{"compound": "B2C14CsRb", "space_group": "Imm2, No. 44", "method": "revPBE+D3(BJ)", "alloy formation enthalpy from the Amm2 parent compounds CsBC7 and RbBC7 [meV/atom]": 1.284}